Crystal, Space group, Case, Method, Remark, Result, expt.
wolframite-type scandium tantalate, -, -4.5% biaxial strain in the (001) plane, DFT-PBEsol, -, longest distance from Sc to its first shell of neighbours 2.088 Å; strain normal to the (001) plane 3.749 %, -
CuIn4, No. 139, +3% uniaxial strain along [001], DFT-PBE, doubtful, energy relative to the unstrained cell 0.927 meV/atom, -
YSc2AlN4, C2/m, -, DFT (LDA), -, volume 11.1 Å³/atom, -
4H-Si, P63/mmc, -, DFT (LDA), -, bulk modulus 97 GPa, Si (Fd-3m): bulk modulus = 99 GPa (experimental reference value)
tetragonal tungstic oxide, No. 129, -, DFT (LDA), -, transverse speed of sound in a polycrystal 3.878 km/s; elastic Debye temperature 538.1 K, "WO3 (phase not stated): Debye temperature = 380 K (1 to 55 K, calorimetric, heat capacity)"
body-centered tetragonal tin, No. 139, -, DFT-r2SCAN, -, bulk modulus 51 GPa, "bulk modulus = 56.65 GPa (body-centered tetragonal, high-pressure phase, extrapolated to zero pressure, diamond anvil XRD)"
Ag2TaSbO6, No. 148, +3.6% shear strain between [1-100] and [0001], DFT-PBE, -, energy relative to the unstrained cell 4.220 meV/atom; shear stress 3.047 GPa, -
Ti4VC5, No. 166, -, DFT-PBEsol, -, formation energy -0.85 eV/atom, -
Rb4SrMn3F12, R-3m, -, PBE+U, -, net magnetic moment 0.25 μB/atom, -
Be3Ti, R-3m, +1.6% uniaxial strain along [11-20], DFT-PBEsol, -, volume 10.1 Å³/atom, -
MgZnBr4, No. 65, -, DFT-PBE, without LO-TO splitting, highest zone-center phonon frequency 287 cm-1, -
LiLa2FeO6, R-3, "+2.4% biaxial strain in the (0001) plane, other dimensions held", DFT-r2SCAN, -, net magnetic moment 0.30 μB/atom, -
PbSnSeTe, No. 123, +1% uniaxial strain along [110], DFT-PBEsol, -, volume 30.3 Å³/atom, -
ZnAl2O4 spinel, Fd-3m, -, DFT (LDA), doubtful, hole mass (harmonic mean over directions) 0.898 m_e, -
La2TiFeO6, No. 148, -, DFT-PBEsol, -, density of states within about 0.2 eV of the Fermi level 0.339 states/eV per atom; spin polarisation near the Fermi level -100 %; largest spin moment on one atom 3.542 μB, -
scandium aluminate (ScAlO3), No. 161, -1.2% uniaxial strain along [0001], SevenNet-l3i5+D3(BJ) (machine-learned potential), -, "energy relative to the unstrained cell 0.919 meV/atom; uniaxial stress, positive in tension -2.472 GPa", -
Li2Na3Ag3Se4, No. 8, -, DFT-PBE, -, computed band gap 0.41 eV, -
Mn2Ir2SnSi, No. 31, -, PET-OMat-S (machine-learned potential), -, formation energy -0.24 eV/atom, -
silicon dioxide (SiO2), No. 139, at 3 GPa, DFT-r2SCAN, -, mean electron effective mass 0.62 m_e, "SiO2 (amorphous): electron mass = 0.5 m_e (film, tunnelling effective mass, thermally grown thin oxide, Fowler-Nordheim tunnelling)"
ReCoCuPb, F-43m, on the lattice of MnCoCuPb, DFT-PBE, -, density of states within about 0.2 eV of the Fermi level 0.719 states/eV per atom; mean Fermi velocity 2.852 10⁵ m/s; spin polarisation near the Fermi level 8.91 %; largest spin moment on one atom 1.354 μB, -
Mg2SnSiO6, No. 146, +3.6% uniaxial strain along [0001], DFT-r2SCAN, -, volume 10.2 Å³/atom, -
Ge4Si3C, No. 6, -, revTPSS, -, computed band gap 0.00 eV, -
SrCoOS, No. 47, -, DFT-PBE, -, volume 18.4 Å³/atom, -
HfVN2, P4/mmm, -3.6% uniaxial strain along [100], DFT (LDA), not the ground state, net magnetic moment 0.00 μB/atom, -
Mn2P2S3Se3, No. 146, +3% biaxial strain in the (0001) plane, r2SCAN0, -, net magnetic moment 0.00 μB/atom, -
CrFeBAs, No. 31, -, PET-OMat-S (machine-learned potential), without LO-TO splitting, highest zone-center phonon frequency 645 cm-1, -
TiVSi4, No. 13, -, CHGNet 0.3.0 (machine-learned potential), -, volume 13.4 Å³/atom, -
PbSiGe6, No. 38, -, GFN1-xTB (tight binding), -, volume 26.0 Å³/atom, -
TiMo2ReTe8, P-6m2, at 3 GPa, rev-vdW-DF2, -, volume 24.4 Å³/atom, -
WVS4, No. 187, -, PBE+D3(BJ), -, volume 16.9 Å³/atom, -
In5Sn, No. 155, on the lattice of Hg5Sn, DFT-PBE, -, mean distance to the nearest neighbour 3.291 Å; mean distance from the In site to its 12 nearest neighbours 3.359 Å, -
platinum (Pt), No. 225, -, DFT (LDA), -, bulk modulus 316 GPa, bulk modulus = 278.3 GPa (fcc)